DFT results

Crystal	Symmetry	System	Method	Remark	Result
Hg2ZnSeTe2	Imm2	uniaxial [100] strain of -2.4%	PET-OMAD-S (machine-learned potential)	-	strain energy 2.275 meV per atom; tension-positive uniaxial stress -1.026 GPa
CaZn2As2	P-3m1	biaxial ε_∥ = -1%, (0001) plane	PET-OMAD-S (machine-learned potential)	-	strain energy 1.824 meV per atom; avg. in-plane stress (+ = tension) -1.450 GPa
ordered Sr0.75Ca1.25As	C2	applied [010]–[001] shear of +1.12%	MACE-MPA-0+D3(BJ) (machine-learned potential)	-	strain energy 0.290 meV per atom; τ 0.292 GPa
9R perovskite barium metasilicate	-	biaxial ε_∥ = -1.2%, (11-20) plane	PBEsol	-	strain energy 3.771 meV per atom; avg. in-plane stress (+ = tension) -4.401 GPa
alpha-titanium	P6_3/mmc	biaxially strained by +2.4% in the (10-10) plane, cell otherwise fixed	GFN1-xTB (tight binding)	-	strain energy 23.70 meV per atom; avg. in-plane stress (+ = tension) 7.444 GPa
rhombohedral antimony tritelluride	R-3m	uniaxial [1-100] strain of +0.8%	r2SCAN+rVV10	-	strain energy 0.346 meV per atom; tension-positive uniaxial stress 0.447 GPa
indium vanadate	Cmcm	biaxial ε_∥ = -0.75%, (100) plane	PBEsol	-	strain energy 0.533 meV per atom; avg. in-plane stress (+ = tension) -0.842 GPa
Zn4AsPN6	Cm	biaxial ε_∥ = +1%, (010) plane	PBEsol+D3(BJ)	-	strain energy 2.231 meV per atom; avg. in-plane stress (+ = tension) 3.269 GPa
ScAuGe	F-43m	uniaxial [111] strain of -1.6%	r2SCAN	-	strain energy 2.646 meV per atom; tension-positive uniaxial stress -2.552 GPa
Al2GeS	I-42d	biaxially strained by -1.5% in the (110) plane, cell otherwise fixed	SevenNet-l3i5 (machine-learned potential)	-	strain energy 4.677 meV per atom; avg. in-plane stress (+ = tension) -2.224 GPa
silicon dioxide	C2	uniaxial [100] strain of -0.75%	Tersoff (force field)	-	strain energy 0.247 meV per atom; tension-positive uniaxial stress -0.549 GPa
MgO	P3m1	+2.4% shear strain between [1-100] and [11-20]	PET-OMat-S (machine-learned potential)	-	strain energy 1.122 meV per atom; τ 1.213 GPa
TiWPtAl3	Amm2	uniaxial [010] strain of -1%	PET-MAD-S 1.6 (machine-learned potential)	-	strain energy 0.503 meV per atom; tension-positive uniaxial stress -1.069 GPa
L12 TiCo3	-	biaxial ε_∥ = +1.5%, (001) plane	MACE-MPA-0 (machine-learned potential)	-	strain energy 1.975 meV per atom; avg. in-plane stress (+ = tension) 1.691 GPa
ordered Ge0.25Si0.75	P-4m2	biaxial ε_∥ = -0.75%, (001) plane	PET-OMAD-S (machine-learned potential)	-	strain energy 0.977 meV per atom; avg. in-plane stress (+ = tension) -1.024 GPa
gallium(III) arsenide	-	+4.5% strain along [001], no Poisson relaxation	r2SCAN	-	strain energy 15.83 meV per atom; tension-positive uniaxial stress 4.989 GPa
SnZnS2	R3m	biaxial ε_∥ = -0.75%, (0001) plane	LDA	-	strain energy 1.146 meV per atom; avg. in-plane stress (+ = tension) -0.928 GPa
silicon carbide	Imm2	biaxially strained by +1.6% in the (100) plane, cell otherwise fixed	r2SCAN	-	strain energy 9.490 meV per atom; avg. in-plane stress (+ = tension) 8.495 GPa
SrPtO3	Imma	biaxial ε_∥ = -2%, (100) plane	PBEsol	-	strain energy 10.03 meV per atom; avg. in-plane stress (+ = tension) -6.627 GPa
RuCoNiAl3	P4mm	biaxial ε_∥ = -1%, (001) plane	PBEsol	-	strain energy 2.502 meV per atom; avg. in-plane stress (+ = tension) -3.454 GPa
ZnS	P3m1	+1% biaxial strain in the (11-20) plane	Stillinger-Weber (force field)	-	strain energy 1.180 meV per atom; avg. in-plane stress (+ = tension) 0.947 GPa
Bi2O2Se	I4/mmm	-0.5% uniaxial strain along [100]	GAM	-	strain energy 0.196 meV per atom; tension-positive uniaxial stress -0.530 GPa
AgCu2AsTe4	I-42m	biaxial ε_∥ = -1.6%, (001) plane	HSE06	-	strain energy 2.641 meV per atom; avg. in-plane stress (+ = tension) -0.949 GPa
Cs3Ag2Cl2Br3	I4/mmm	uniaxial [110] strain of -1%	r2SCAN	-	strain energy 0.401 meV per atom; tension-positive uniaxial stress -0.348 GPa
ordered MgSe0.2Te0.8	I-4m2	biaxial ε_∥ = -3%, (001) plane	SCAN	-	strain energy 7.683 meV per atom; avg. in-plane stress (+ = tension) -1.320 GPa
ordered Sn0.25Si0.375Ge0.375	Pm	uniaxial [001] strain of -1%	LDA	-	strain energy 0.868 meV per atom; tension-positive uniaxial stress -1.040 GPa
InBiO4	P2/c	biaxial ε_∥ = +1.5%, (001) plane	r2SCAN	-	strain energy 4.183 meV per atom; avg. in-plane stress (+ = tension) 3.338 GPa
LuTaS4	C2/c	+1.5% strain along [001], no Poisson relaxation	optB88-vdW	-	strain energy 1.269 meV per atom; tension-positive uniaxial stress 2.328 GPa
Ba2CaZn3O3S3	R3	-3% biaxial strain in the (0001) plane	MS1	-	strain energy 13.25 meV per atom; avg. in-plane stress (+ = tension) -4.221 GPa
ordered Mg0.5Cd0.5GeAs2	I-4	uniaxial [100] strain of +2%	PBEsol	-	strain energy 1.613 meV per atom; tension-positive uniaxial stress 1.067 GPa
zinc(II) oxide	-	applied [0001]–[1-100] shear of +2.25%	SCAN+rVV10	doubtful: the cell isn't fully relaxed	strain energy 0.508 meV per atom; τ 0.839 GPa
ordered Sc0.75Al0.25N	I4/mmm	biaxial ε_∥ = +1%, (001) plane	PBEsol	-	strain energy 2.635 meV per atom; avg. in-plane stress (+ = tension) 4.174 GPa